{"compound": "CuPt-type InAlP₂", "method": "r2SCAN meta-GGA", "remark": "doubtful: it includes the strain energy of another functional's geometry", "energy of formation [eV/atom]": -0.53}
{"compound": "GeSc₂Te₄", "space_group": "I4̄m2", "method": "DFT-LDA", "energy of formation [eV/atom]": -0.85}
{"compound": "InGa₂Se₃", "space_group": "Cm", "system": "freestanding sheet, layer number N = 1", "method": "rev-vdW-DF2", "energy of formation [eV/atom]": -0.47}
{"compound": "HfTaZr₆Si₈", "space_group": "Pm", "method": "r2SCAN meta-GGA", "remark": "doubtful: it includes the strain energy of another functional's geometry", "energy of formation [eV/atom]": -0.88}